Computed values

Q: What does r2SCAN give for orthorhombic BiCuS3Sr (Pnma, #62)?
A: The bulk modulus is 52 GPa.

Q: What does r2SCAN give for tetragonal Co2PdTi (P4/mmm, #123)?
A: The mean Bader basin volume (Ti) is 9.2 Å³, the mean Bader basin volume (Co) is 12.7 Å³ and the mean Bader basin volume (Pd) is 16.9 Å³.